Computed values

r2SCAN+rVV10 predicts that Cu_i in hexagonal boron nitride has a nearest-neighbour Cu–B distance, charge state -1 of 2.14 Å.